DFT results

Ge₂P₃N [P2₁] | SCAN+rVV10 (remark: doubtful: it includes the strain energy of another functional's geometry) | E_mix (ref. GeN₂ and GeP₂, both Pa3̄) 81.42 meV per atom